First-principles data

Within r²SCAN, manganese distannide (space group I4/mcm, no. 140) is found to have a largest atomic magnetic moment of 3.58 μ_B, a μ_0M of 0.00 T, a Fermi-level spin polarization magnitude of 0.0 % and a ferromagnetic stabilization energy relative to the lowest competing magnetic order of -78 meV per magnetic atom. Measurements on MnSn2 (I4/mcm) find an ordered moment of 2.3 μB (tetragonal, for Mn, neutron diffraction).
Within r²SCAN, lanthanum phosphate (space group I-42m, no. 121) is found to have a ΔE_f of -3.24 eV per atom. In the lab, LaPO4 (monoclinic, P21/c) shows a formation enthalpy of -1912.5 kJ/mol (298 K).
K4MoO4(SO4) (space group F222, no. 22) was studied in an optimally tuned hybrid with spin-orbit coupling, where its theoretical band gap E_g equals 8.15 eV.
Within r2SCAN+U, Na2MnO3 (space group Fddd, no. 70) is found to have a V/N of 10.2 Å^3/atom.
tantalum dioxychloride (space group Pnma, no. 62) was studied in r2SCAN+rVV10, where its theoretical band gap E_g equals 2.97 eV.
Within r²SCAN, Na2CdO2 (space group C2/c, no. 15) is found to have a net magnetic moment μ of 0.00 Bohr magnetons per atom.
Within r²SCAN, IrO2F2 (space group Cc, no. 9) is found to have a largest atomic magnetic moment of 0.75 μ_B, a μ_0M of 0.00 T and a ferromagnetic stabilization energy relative to the lowest competing magnetic order of -144 meV per magnetic atom.
Within r2SCANh, Y3ScO6 (space group R-3, no. 148) is found to have a V/N of 14.0 Å^3/atom.